BaAlAs₂O₈ (P3̄m1, no. 164) / PBEsol / density of states within about 0.4 eV of the Fermi energy: 0.568 states/eV per atom / VRH shear modulus G: 28.66 GPa / Young's modulus E in the Hill approximation: 76.01 GPa / second-order elastic constant C11: 163.1 GPa / second-order elastic constant C12: 85.40 GPa / second-order elastic constant C13: 33.04 GPa
Mg-La-Co-Al compound MgLaCoAl₂ (P4/mmm, no. 123) / SOGGA / density of states within about 0.4 eV of the Fermi energy: 0.400 states/eV per atom
hafnium chromium phosphide (HfCrP) (P6̄2m, no. 189) / r²SCAN+rVV10 / density of states within about 0.4 eV of the Fermi energy: 0.627 states/eV per atom
Mg-Co-Zn compound Mg₂CoZn₃ (R3̄m, no. 166), neutral Co monovacancy, 24-atom supercell / r2SCAN / density of states within about 0.4 eV of the Fermi energy: 0.397 states/eV per atom / DOS spin polarization near EF: -41.31 % / total spin magnetic moment of the cell: 4.228 Bohr magnetons / largest single-site spin moment (m_max): 1.386 Bohr magnetons
Nb-Mo compound Nb₃Mo₅ (Im3̄m, no. 229), Ti-for-Nb substitution, 1/12 substitution / r2SCAN / density of states within about 0.4 eV of the Fermi energy: 0.580 states/eV per atom
yttrium zirconium nitride (YZr₄N₄) (I4/m, no. 87) / LDA / density of states within about 0.4 eV of the Fermi energy: 0.345 states/eV per atom
barium nickel oxide (Ba₂NiO₄) (I4/mmm, no. 139) / v2-sregTM / density of states within about 0.4 eV of the Fermi energy: 0.998 states/eV per atom
V-W-Mo compound V₇W₂Mo₂ (C2/m, no. 12) / optPBE-vdW / density of states within about 0.4 eV of the Fermi energy: 1.126 states/eV per atom